Calculated properties

When monoclinic Co₄FeSi (C2/m, no. 12) is calculated with MACE-MPA-0 (machine-learned potential), the cell volume per atom is 11.0 Å^3/atom.